Computed values

a-SiO2/largely crystalline HfO2 stack with a dipole layer of 75% Ga/25% Ti oxide by r2SCAN with HSE06's opening (remark: a learned potential made the glass) => computed slab gap 4.525 eV
orthorhombic ScAlN2 (010)/cubic Ir (100) by r2SCAN+rVV10 (remark: this method missed its lab check) => static permittivity of the film along the normal 9.86